We ran DD-RSH-CAM on the Li(Zn) defect in zinc blende ZnSe and found that its distance between Li and its nearest neighbor Se in the +1 charge state is 2.33 angstrom, its off-center distance of the Li dopant, charge state +1 is 0.62 angstrom, its distance between Li and its nearest neighbor Se in the -1 charge state is 2.42 angstrom and its off-center distance of the Li dopant, charge state -1 is 0.05 angstrom.